Compound; Case; Theory; Remark; Bader charge on N in the ground state [e]; net Bader charge of the core-ionized nitrogen atom, core-hole charge included [e]
AlN(10-10), with one NH2 on each top Al and one H on each top N; "surface N atom (bonded to 3 H and Al; donating 2 H bonds to F, donating an H bond to N; 0.1 Å above the adsorbate-free surface's top heavy atom) beside intact adsorbed WF6, coverage 1.08 per nm²"; r2SCAN on r2SCAN+rVV10 geometries; "at best metastable, as a reacted form is lower; a bond of the surface opens"; -1.51; -1.41